DFT results

LAK ΔSCF on r2SCAN geometries run on amorphous In-Ga-Zn oxide (In:Ga:Zn = 2:1:3), O atom (of a hydroxyl; neighbours Zn at 2.16 Å (which has 6 O), In at 2.19 Å (5 O), Zn at 2.28 Å (5 O); H at 0.974 Å; 0.97 Å from the defect) at interstitial H (charge -1; as a hydroxyl; nearest metals Zn at 2.5 Å, Zn at 2.5 Å, Zn at 2.6 Å, In at 2.7 Å and In at 2.7 Å) (remark: a learned potential made the glass; metals trap two of the electrons, and in HSE06 such forms are almost never as stable as charge +1; includes a lasting rearrangement of the glass; without the cell's charged background, about 0.2 eV higher per unit of positive charge) finished: O 1s core-level shift (CLS) from the mean O binding energy in the pristine film = 0.97 eV